Task: estimate the r2SCAN+rVV10 result for Cr2ZnO4 [Fd-3m, no. 227] (remark: the highest polar mode's).
Answer: TO(Γ) frequency 617 cm^-1

As measured, CaF2 (Fm-3m) has a zone-centre TO phonon of 267 cm⁻¹ (fluorite, 80 K).
Q: What does optB86b-vdW give for cubic CaF2?
A: The TO(Γ) frequency is 253 cm^-1.

Task: estimate the GGA-PBE result for Mn3O4 [I4_1/amd, no. 141] (remark: the highest polar mode's).
Answer: TO(Γ) frequency 553 cm^-1

Task: estimate the r2SCAN+D3 result for 2H-SnS2 [P-3m1, no. 164] (remark: the highest polar mode's).
Answer: TO(Γ) frequency 345 cm^-1

As measured, ZnSe (F-43m) has a zone-centre TO phonon of 210 cm⁻¹ (zincblende, 300 K).
Q: What does B3LYP give for ZnSe?
A: The TO(Γ) frequency is 190 cm^-1.

In the lab, SrSe (Fm-3m) shows a zone-centre TO phonon of 141 cm⁻¹.
Q: What does LAK give for NaCl-type SrSe?
A: The TO(Γ) frequency is 138 cm^-1.

Task: estimate the rev-vdW-DF2 result for Cu3N [Pm-3m, no. 221] (remark: the highest polar mode's).
Answer: TO(Γ) frequency 645 cm^-1

Measurements on EuSe (Fm-3m) find a zone-centre TO phonon of 134 cm⁻¹ (cubic, 2 K, IR measurement).
Q: What does HSE give for rock-salt EuSe [Fm-3m]?
A: The TO(Γ) frequency is 119 cm^-1.

Q: What does GGA-PBE give for rhombohedral Bi2Te3 [R-3m, no. 166] (remark: the highest polar mode's)?
A: The TO(Γ) frequency is 129 cm^-1.

Q: What does PBE0 give for perovskite GaNdO3 (remark: the highest polar mode's)?
A: The TO(Γ) frequency is 595 cm^-1.

Task: estimate the PBE+D3 result for scheelite-type WBaO4 (remark: the highest polar mode's).
Answer: TO(Γ) frequency 791 cm^-1

Q: What does r2SCAN+D3 give for chalcopyrite FeCuS2 (remark: D3 may have made this false; the highest polar mode's)?
A: The TO(Γ) frequency is 371 cm^-1.

Q: What does r2SCAN+rVV10 give for pyrochlore Hf2La2O7 [Fd-3m, no. 227] (remark: the highest polar mode's)?
A: The TO(Γ) frequency is 502 cm^-1.

Measurements on CaS (Fm-3m) find a zone-centre TO phonon of 229 cm⁻¹.
Task: estimate the GGA-PBEsol result for rocksalt CaS [Fm-3m, no. 225].
Answer: TO(Γ) frequency 230 cm^-1

In experiments on LiF (Fm-3m), the zone-centre TO phonon is 307 cm⁻¹ (cubic).
Task: estimate the B3LYP result for LiF.
Answer: TO(Γ) frequency 270 cm^-1

When NaBr (Fm-3m) is measured, the zone-centre TO phonon is 134 cm⁻¹ (infrared reflectivity oscillator fit).
Q: What does BEEF-vdW give for rocksalt NaBr?
A: The TO(Γ) frequency is 128 cm^-1.

Q: What does r2SCAN+D4 give for cubic ZrBaO3 [Pm-3m, no. 221] (remark: the highest polar mode's)?
A: The TO(Γ) frequency is 501 cm^-1.

Q: What does revPBE+D3 give for SnZrS3 [Pnma, no. 62] (remark: the highest polar mode's)?
A: The TO(Γ) frequency is 343 cm^-1.

Task: estimate the r2SCAN+D4 result for Cs2SO4 [Pnma, no. 62] (remark: the highest polar mode's).
Answer: TO(Γ) frequency 1135 cm^-1

Task: estimate the r2SCAN+D3 result for spinel Fe2ZnO4 (remark: the highest polar mode's).
Answer: TO(Γ) frequency 515 cm^-1

In the lab, MnO (Fm-3m) shows a zone-centre TO phonon of 268 cm⁻¹ (298 K, infrared absorption).
Q: What does SCAN give for rocksalt MnO?
A: The TO(Γ) frequency is 245 cm^-1.

In experiments on KCl (Fm-3m), the zone-centre TO phonon is 144 cm⁻¹ (298 K, infrared absorption).
Task: estimate the optB86b-vdW result for rock-salt KCl [Fm-3m].
Answer: TO(Γ) frequency 150 cm^-1

Task: estimate the GGA-PBEsol result for ZnWO4 [P2/c] (remark: the highest polar mode's).
Answer: TO(Γ) frequency 840 cm^-1

Task: estimate the RPBE result for pyrophanite (TiMnO3) [R-3, no. 148] (remark: the highest polar mode's).
Answer: TO(Γ) frequency 622 cm^-1

Task: estimate the r2SCAN+D3 result for brucite MgO2H2 [P-3m1, no. 164] (remark: the highest polar mode's).
Answer: TO(Γ) frequency 3839 cm^-1

Task: estimate the revPBE result for ilmenite TiNiO3 [R-3, no. 148] (remark: the highest polar mode's).
Answer: TO(Γ) frequency 627 cm^-1

Task: estimate the HSE result for WOCl4 [I4, no. 79] (remark: the highest polar mode's).
Answer: TO(Γ) frequency 892 cm^-1

In the lab, RbBr (Fm-3m) shows a zone-centre TO phonon of 92.5 cm⁻¹ (NaCl type, infrared absorption).
Q: What does GGA-PBE give for rocksalt RbBr?
A: The TO(Γ) frequency is 76.1 cm^-1.

Task: estimate the r²SCAN result for HoPO4 [I41/amd] (remark: the highest polar mode's).
Answer: TO(Γ) frequency 1058 cm^-1

In the lab, PbF2 (Fm-3m) shows a zone-centre TO phonon of 102 cm⁻¹ (fluorite, 298 K).
Q: What does r2SCAN+D4 give for PbF2 [Fm-3m, no. 225]?
A: The TO(Γ) frequency is 96.9 cm^-1.

In experiments on CaO (Fm-3m), the zone-centre TO phonon is 295 cm⁻¹.
Q: What does r2SCAN0 give for CaO?
A: The TO(Γ) frequency is 297 cm^-1.

In the lab, ZnS (F-43m) shows a zone-centre TO phonon of 274 cm⁻¹ (zincblende, 298 K, Raman scattering).
Task: estimate the rVV10 result for zinc-blende ZnS [F-43m].
Answer: TO(Γ) frequency 259 cm^-1